compound; symmetry; case; functional; atomic volume [Å³/atom]
Au3Ag2Sr3; Cmcm; -; r²SCAN+rVV10; 25.7
Ni3Sn-type lanthanum trialuminide; -; -; r2SCAN; 22.4
Nb2Ba3S7; I4/mmm; -; r²SCAN+rVV10; 24.6
Li12Na3RbSi4O16; I4/m; -; r2SCAN; 10.3
Sc3S4; C2/m; -; r2SCAN; 20.1
Hf3NaN4; Cmmm; -; r2SCAN; 11.7
Cr7NiNd8O24; P-1; -; r²SCAN+U; 11.6
Mo3Ta5; P4/mmm; -; r2SCAN; 17.0
Sc5S3; Pnma; -; r2SCAN; 17.9
Mo8AlGa7O32; Fmm2; -; r²SCAN+U; 10.5
LaGaSe2; Pmc21; -; HSE06+D3; 23.4
Al3SeS3; I-43m; -; r2SCAN; 18.2
Cu2GeTeS2; Cc; -; r2SCAN; 20.8
IrCaB; C2/m; -; r2SCAN; 17.0
CuPd3Ca2; R-3m; -; r2SCAN; 18.2
Mo2Ta2O11; R-3m; -; r²SCAN+D4; 15.4
GaV6Si; Pm-3; -; r2SCAN; 13.1
Nb7CoLi24O32; Cm; -; r2SCAN; 9.2
TiGa24Si5O48; P2/m; -; r²SCANh; 10.5
Pd2NaSe3; P-3m1; -; r²SCAN+rVV10; 22.0
Dy2AlS; Cmcm; -; r2SCAN; 22.8
Al2Ba5Si2; Immm; without spin polarization; r2SCAN; 38.2
AuBe7Cd32Te40; I-4; -; r²SCAN+rVV10; 31.9
ZrCoCu; Imma; -; r2SCAN; 14.4
Sc6SeS3; P21/m; -; r2SCAN; 19.6
Al12ZnSr7O24Se2; R3m; -; HSE06; 17.0
CuLuO2; R-3m; -; HSE06; 14.7
Pd8MnTe2; C2/m; -; r2SCAN; 16.8
HfYB4; Pmmm; -; r2SCAN; 11.0
InZn2PN4; Pmn21; -; HSE06; 11.5
CoMn2B2; Cmmm; -; r2SCAN; 9.2
Zr7GeO16; P1; -; r2SCAN; 11.6